Simulation summary

Calculations on gaseous SiCl(NMe2)3⁺ (doublet, cation of: chlorotris(dimethylamino)silane) with ωB97X-D3(BJ) yield a largest N-Si-N angle of 112 degrees.